First-principles data

HISS run on orthorhombic CoNi4Pd in No. 65 (remark: doubtful: the cell isn't fully relaxed) finished: DOS within ~0.2 eV of EF = 0.254 states/eV per atom, near-EF spin polarization = -25.04 %, largest local magnetic moment (spin contribution) = 2.046 Bohr magnetons
DFT-LDA run on cubic AlNi2Ti in No. 225 finished: DOS within ~0.2 eV of EF = 0.846 states/eV per atom, mean carrier speed at the Fermi energy = 2.883 10⁵ m/s
vdW-DF-cx run on La2NiGa in Amm2 finished: DOS within ~0.2 eV of EF = 1.015 states/eV per atom, mean carrier speed at the Fermi energy = 2.697 10⁵ m/s
rMS-RPBEl run on orthorhombic BeP2Sr2 in No. 36 finished: DOS within ~0.2 eV of EF = 0.047 states/eV per atom
r2SCAN meta-GGA run on rhombohedral CuIr in No. 166 finished: DOS within ~0.2 eV of EF = 1.101 states/eV per atom, mean carrier speed at the Fermi energy = 3.855 10⁵ m/s
DFT (PBEsol) run on Ti5Te in C2/m finished: DOS within ~0.2 eV of EF = 1.187 states/eV per atom, Hill-averaged shear modulus GH = 53.04 GPa, Young's modulus E in the Hill approximation = 138.5 GPa, Poisson's ratio from the Hill-averaged bulk and shear moduli = 0.306, polycrystalline longitudinal sound velocity = 5.662 km s⁻¹, shear sound speed (polycrystalline) = 2.994 km s⁻¹
rev-vdW-DF2 run on cubic GaInTiY in No. 216 (remark: not the ground state) finished: DOS within ~0.2 eV of EF = 1.138 states/eV per atom, mean carrier speed at the Fermi energy = 2.389 10⁵ m/s, near-EF spin polarization = 49.79 %, largest local magnetic moment (spin contribution) = 0.755 Bohr magnetons
DFT-LDA run on orthorhombic GaH3 in No. 71, cell parameters taken from AlH3 finished: DOS within ~0.2 eV of EF = 0.144 states/eV per atom
HSEsol run on tetragonal Cu2Ta3 in No. 139 finished: DOS within ~0.2 eV of EF = 0.434 states/eV per atom
r2SCAN+rVV10 run on tetragonal MoTa2V2W in No. 99, cell parameters taken from Ta2V2WCr finished: DOS within ~0.2 eV of EF = 0.972 states/eV per atom
HSE12s run on TaNbAu3 in Cmcm finished: DOS within ~0.2 eV of EF = 0.498 states/eV per atom
r2SCAN+D3(BJ)-ATM run on tetragonal MgNbTi2 in No. 123, cell parameters taken from Ti2NbIn finished: DOS within ~0.2 eV of EF = 1.222 states/eV per atom, mean carrier speed at the Fermi energy = 2.707 10⁵ m/s